{"compound": "Ir3Se8", "space_group": "R-3", "method": "DFT (r2SCAN)", "minimum Se–Se interatomic distance [Å]": 2.46, "closest Ir–Se contact distance [Å]": 2.49}
{"compound": "Ti2Cu", "space_group": "I4/mmm", "system": "neutral Cu vacancy, Cu-rich", "method": "DFT (r2SCAN)", "formation energy before relaxation [eV]": 1.50, "change in total magnetic moment [μ_B]": 0.0}
{"compound": "ordered NiGe0.125Si0.875(010) slab", "space_group": "P-1", "system": "terminated by Ni over Si, Ni, Si and Ge", "method": "DFT (r2SCAN)", "shift of the outer Ni atoms toward the vacuum, relative to the slab midplane [Å]": -0.13}
{"compound": "Pb9O4Br10(110) slab", "space_group": "P4/n", "system": "terminated by a half-occupied layer of Br over PbBr and, on the other side, terminated by a half-occupied layer of Br over Br and Pb", "method": "r²SCAN+rVV10", "surface energy γ̄ (mean of top and bottom surfaces) [J/m^2]": 0.32, "mean tensile surface stress τ (in-plane average) [N/m]": 0.2}
{"compound": "ZB indium phosphide", "system": "nearest-neighbor N_{P}–P_{In} pair", "method": "hybrid DFT (HSE06)", "association energy for Fermi level at the valence band maximum (> 0 is attractive) [eV]": -0.05, "association energy for Fermi level in the middle of the gap (> 0 is attractive) [eV]": 0.04, "association energy for Fermi level at the conduction band minimum (> 0 is attractive) [eV]": 0.76, "association energy for neutral pair from neutral constituents (> 0 is attractive) [eV]": 0.76}
{"compound": "anatase titanium dioxide(001) slab", "system": "terminated by O over Ti", "method": "DFT (r2SCAN)", "γ_surf [J/m^2]": 1.18, "measured": "TiO2 (anatase, I41/amd): mean surface energy 0.7 J/m²"}
{"compound": "calcium hydroxychloride", "space_group": "P6_3mc", "system": "point defect O_{Cl}", "method": "r²SCAN with HSE06 band edges", "remark": "further charges may be stable", "N_unpaired (q = 0)": 1, "N_unpaired (q = -1)": 0.00}
{"compound": "BaIrP", "space_group": "P213", "method": "DFT (r2SCAN)", "DOS at the Fermi level (SOC included) [per eV per atom]": 0.28}
{"compound": "Sc6TeO12", "space_group": "R-3", "system": "point defect Te_{Sc}, optimal growth conditions for forming the defect", "method": "r²SCAN with HSE06 band edges", "remark": "further charges may be stable", "E_form at the VBM (q = +3) [eV]": -6.12, "E_form at the VBM (q = +2) [eV]": -3.85, "E_form at the VBM (q = +1) [eV]": -1.90}
{"compound": "Nb4V2Si5", "space_group": "Ibam", "system": "(110) surface, ending in Si over Si and Si", "method": "DFT (r2SCAN)", "isotropic surface stress f (tensile positive) [N/m]": 2.8}
{"compound": "ZrVO4", "space_group": "P2/c", "system": "(001) surface, ending in O over O and ZrV, from the bulk band edges", "method": "r²SCAN+U", "E_vac − E_VBM [eV]": 6.31}
{"compound": "TiAt2", "space_group": "P-3m1", "method": "r²SCAN+rVV10", "formation energy [eV atom⁻¹]": -0.64}